{"compound": "amorphous Ga-Zn oxide (Ga:Zn = 1:2)", "system": "Zn atom (bonded to 3 O; to 4 O without the defect; 2.82 Å from the defect) at an O vacancy with one H 3.8 Å away (charge -1; as H on metal; the missing O was bonded to 2 Ga and 1 Zn; the metals nearest to the vacant site are Zn at 1.7 Å, Ga at 1.8 Å, Zn at 2.1 Å, Zn at 2.4 Å and Zn at 2.8 Å)", "method": "r²SCAN", "remark": "such values missed their lab check; a learned potential made the glass; metals trap two of the electrons, and in HSE06 such forms are almost never as stable as charge +1", "⁶⁷Zn quadrupole coupling constant (C_Q) [MHz]": 54.9, "asymmetry parameter η of the electric field gradient tensor": 0.32}
{"compound": "4H-SiC", "space_group": "P63mc", "system": "Be on Si's site next to F on C's site, 4H polytype, charge 0, spin 1/2, on the hexagonal site of Si and the quasi-cubic site of C, about C1 symmetry, nucleus: Be with 3 C at 1.79 to 1.80 Å, part of the defect, 3.58 Å from the atom with the most spin", "method": "HSE", "remark": "this charge is never the stable one", "⁹Be Fermi contact parameter [MHz]": -0.29, "⁹Be anisotropic hyperfine parameter b (A∥ = a + 2b) [MHz]": -0.39, "⁹Be quadrupole coupling constant [MHz]": 2.26, "η_Q": 0.01, "spin density integrated over the atom's Voronoi cell [electrons]": 0.021, "p-orbital spin population in the atom's PAW sphere [electrons]": 0.006}
{"compound": "the reaction (CH3)2NNH2* → CH3N(CH2)NH2* + H* on Mo(110) precovered with 10.7 CO per nm²", "system": "1.12 nm² cell", "method": "rev-vdW-DF2", "remark": "the barrier may be too high, as the path starts above the reactants' lowest state; further bonds break past the saddle", "d(C–H) at the transition state for the bond being cleaved [Å]": 1.60, "imaginary frequency of the transition state (magnitude, rigid slab) [1/cm]": 685, "net QTAIM charge on the adsorbate in the transition state [e]": 0.19, "E_ZPE(TS) − E_ZPE(IS) [eV]": -0.23}
{"compound": "the reaction SiHBr3* → SiBr3* + H* on Si-terminated ZrSi2(021) (axes c < a < b)", "method": "harmonic transition-state theory on RPBE//rev-vdW-DF2", "common logarithm of the rate constant of the back reaction in s⁻¹ per site, at 300 °C and unit coverages": 1.9, "log10 of the reaction probability per incident gas molecule at 300 °C": -8.9}
{"compound": "diamond cubic Si", "space_group": "Fd-3m", "system": "vacancy of Si next to interstitial Li, charge +1, spin 1, about C3v symmetry, nucleus: Si with 4 Si at 2.35 to 2.36 Å, 3.69 Å from the atom with the most spin, mean of 6 alike", "method": "PBEsol on HSE06 geometries", "spin density integrated over the atom's Voronoi cell [electrons]": 0.030}
{"compound": "Mo3Si", "space_group": "Pm-3n", "system": "Nb migration by the vacancy mechanism, on Mo's site, paired with a vacancy of Mo", "method": "r²SCAN", "Bader atomic charge of niobium in the transition-state configuration [e]": 0.81, "magnetic moment of Nb at the transition state [μ_B]": 0, "V_rel (saddle point) [Å^3]": 0.2, "closest Nb-Mo contact in the saddle-point configuration [Å]": 2.46, "closest Nb-Si contact in the saddle-point configuration [Å]": 2.73}
{"compound": "near-interface Si vacancy in a pseudomorphic Si0.5Ge0.5/Si(001) heterostructure", "system": "depth in Si = 3.4 Å, relative to interface 1", "method": "r²SCAN", "remark": "one site in one model; one charge is only metastable; the same calculation in HSE06 missed its lab check", "ε(+2/+1) − E_VBM, Si0.5Ge0.5 [eV]": -0.45, "ε(+1/0) − E_VBM, Si0.5Ge0.5 [eV]": -0.33}
{"compound": "ordered In0.5Ga0.5As", "system": "recoiling Ga atom, single 14.3 eV PKA trajectory in CuAu-ordered zinc blende, 144-atom cell, T = 0 K, struck atom bonded to 4 As, kicked about 3° off [001] and 55° from the nearest bond, line passing 1.9 Å from the As atom 4.6 Å ahead", "method": "r2SCAN molecular dynamics", "distance of the primary knock-on atom (PKA) from its initial position at 652.35 fs [Å]": 5.55}